Simulation summary

one W atom on free-standing pristine monolayer 1H-MoSe2 by r²SCAN+rVV10 (remark: this method missed its lab check; the top is a crossing of two electronic states) => ΔETS for atom permeation, referenced to the gas-phase atom -1.32 eV, energy change on moving one W atom from the bulk to the transition state for crossing the sheet 7.04 eV
lone niobium atom on a free-standing one-layer 1T-PtSe2 membrane with one missing Se atom in the top face by rev-vdW-DF2 on r²SCAN+rVV10 geometries (remark: the same calculation in r2SCAN+rVV10 missed its lab check) => ΔETS for atom permeation, referenced to the gas-phase atom -3.62 eV
one Sb adatom on free-standing monolayer 1H-MoS2 with one Mo replaced by Re by HSE06+rVV10 on r²SCAN+rVV10 geometries (remark: the same calculation in r2SCAN+rVV10 missed its lab check; may not be converged) => ΔETS for atom permeation, referenced to the gas-phase atom 4.19 eV, energy change from an adatom on the pristine sheet to the transition state for crossing the sheet 4.49 eV
individual Ir atom on a free-standing 1H-MoS2 membrane with a defect cut from its upper face by removing one Mo and three S atoms bonded to it by HSE06+rVV10 on r²SCAN+rVV10 geometries (remark: the same calculation in r2SCAN+rVV10 missed its lab check; the top is a crossing of two electronic states) => ΔETS for atom permeation, referenced to the gas-phase atom -7.79 eV, energy change from an adatom on the pristine sheet to the transition state for crossing the sheet -4.76 eV